DFT results

PBE+D2 run on 1T-TiSe2 (space group P-3m1), sheet, 4 layers finished: work function = 5.4 eV